Q: What does HSE06 on r2SCAN+rVV10 geometries give for Ge-doped polar orthorhombic Hf$_{0.25}$Zr$_{0.75}$O$_{2}$ (Pca2₁) with Ge on 3.12% of cation sites (stress-free, one quasi-random Zr24Hf7GeO64 cell) (remark: not checked against measurements)?
A: The calculated E$_{g}$ (counting any defect levels) is 5.5 eV.

Task: estimate the HSE06 on r2SCAN+rVV10 geometries result for polar orthorhombic (Pca21) ZrO2 with Ti on 12.5% of the cation sites ((001) film at +2% biaxial strain, one quasi-random Zr28Ti4O64 cell, uniform polarization reversal with oxygen crossing the cation planes, through Pbcm).
Answer: calculated E$_{g}$ (at the transition state) 4.3 eV

Q: What does DD-PBE0 on r2SCAN+rVV10 geometries give for a superlattice of alternating (111) layers of rock-salt MgO and BeO (4 and 2 cation planes in turn, stress-free, space group P21/m) (remark: not checked against measurements)?
A: The calculated E$_{g}$ is 8.4 eV.

Task: estimate the HSE06 on r2SCAN+rVV10 geometries result for polar Pca2₁ Hf$_{0.75}$Zr$_{0.25}$O$_{2}$ containing Ba on 3.12% of cation sites together with compensating O-site vacancies on 1.56% of O sites (stress-free, one quasi-random Hf23Zr8BaO63 cell, uniform polarization reversal through the tetragonal structure).
Answer: calculated E$_{g}$ (at the transition state) 5.4 eV

Task: estimate the r2SCAN result for yttrium-doped HfO$_{2}$, antipolar orthorhombic phase (Pbca), 6.25% of cation sites doped, 1.56% of oxygen sites vacant as compensation (clamped to the polar phase's (111) plane at +1% biaxial strain, in its own lowest orientation, one quasi-random Hf30Y2O63 cell) (remark: not checked against measurements).
Answer: calculated E$_{g}$ (counting any defect levels) 4.5 eV

Q: What does PBEsol give for antipolar orthorhombic (Pbca) HfO2 with Sc on 6.25% of the cation sites and compensating vacancies on 1.56% of the O sites (clamped to the polar phase's (111) plane at 0% biaxial strain, in its own lowest orientation, one quasi-random Hf30Sc2O63 cell) (remark: not checked against measurements)?
A: The calculated E$_{g}$ (counting any defect levels) is 3.6 eV.

Q: What does r2SCAN give for In-doped layered hexagonal GaN (16.7% of cation sites, layers held flat) (clamped to the wurtzite phase's (0001) plane at -1% biaxial strain, one quasi-random Ga40In8N48 cell) (remark: the same calculation in HSE06 missed its lab check)?
A: The calculated E$_{g}$ (counting any defect levels) is 2.0 eV.

Task: estimate the HSE06 on r2SCAN+rVV10 geometries result for polar o-Hf$_{0.5}$Zr$_{0.5}$O$_{2}$ co-doped on the cation sublattice with Sr (6.25%) and W (6.25%) (stress-free, one quasi-random Hf14Zr14Sr2W2O64 cell) (remark: not checked against measurements).
Answer: calculated E$_{g}$ (counting any defect levels) 4.0 eV

Q: What does rev-vdW-DF2 give for a bilayer of ZrSSe (Se-Zr-S from the bottom) on ZrSSe (S-Zr-Se from the bottom) in AbC AcB stacking (sites lettered from the bottom, anions in capitals) (remark: not checked against measurements)?
A: The calculated E$_{g}$ is 0.6 eV.

Q: What does HSE06 on r2SCAN+rVV10 geometries give for oxygen-deficient layered hexagonal ZnO (no buckling allowed) with Na at a cation fraction of 4.17% compensated by vacancies at 2.08% of the oxygen positions (stress-free, one quasi-random Zn46Na2O47 cell) (remark: this method missed its lab check)?
A: The calculated E$_{g}$ (counting any defect levels) is 2.5 eV.

Task: estimate the HSE06 on r2SCAN+rVV10 geometries result for polar Pca2₁ HfO$_{2}$ containing Nd on 6.25% of cation sites together with compensating O-site vacancies on 1.56% of O sites (clamped to the polar phase's (001) plane at -2% biaxial strain, in its own lowest orientation, one quasi-random Hf30Nd2O63 cell) (remark: not checked against measurements; 4f levels left out).
Answer: calculated E$_{g}$ (counting any defect levels) 5.0 eV

Task: estimate the r2SCAN result for tetragonal P42/nmc ZrO$_{2}$ with Sc and W substituting 12.5% and 6.25% of the cations, respectively (stress-free, one quasi-random Zr26Sc4W2O64 cell) (remark: not checked against measurements).
Answer: calculated E$_{g}$ (counting any defect levels) 3.4 eV